DFT results

Ca3LaHfTa3O14 (R-3m), start: r²SCAN, carriers: holes by G0W0 from r2SCAN → G0W0 hole effective mass along the lightest direction 1.23 mₑ, m_h* (G0W0, heaviest direction) 5.24 mₑ, assured DOS mass m_d* for holes from G₀W₀ 2.74 mₑ, hole complexity factor (G0W0) 1.1, assured p-type complexity factor calculated with G0W0 1.1
SiC (P63), start: r²SCAN, carriers: holes by G0W0 from r2SCAN → G0W0 hole effective mass along the lightest direction 0.31 mₑ, m_h* (G0W0, heaviest direction) 1.45 mₑ, assured DOS mass m_d* for holes from G₀W₀ 0.83 mₑ, hole complexity factor (G0W0) 1.4, assured p-type complexity factor calculated with G0W0 1.4
BiMg2Sc3S8 (R-3m), start: r²SCAN, carriers: holes by G0W0 from r2SCAN → G0W0 hole effective mass along the lightest direction 0.37 mₑ, m_h* (G0W0, heaviest direction) 3.02 mₑ, assured DOS mass m_d* for holes from G₀W₀ 3.42 mₑ, hole complexity factor (G0W0) 10.3, assured p-type complexity factor calculated with G0W0 8.3
In₂SrAsP (P6₃mc, No. 186), start: r²SCAN, carriers: holes by G0W0 from r2SCAN → G0W0 hole effective mass along the lightest direction 0.07 mₑ, m_h* (G0W0, heaviest direction) 0.56 mₑ, assured DOS mass m_d* for holes from G₀W₀ 0.27 mₑ, hole complexity factor (G0W0) 2.0, assured p-type complexity factor calculated with G0W0 2.0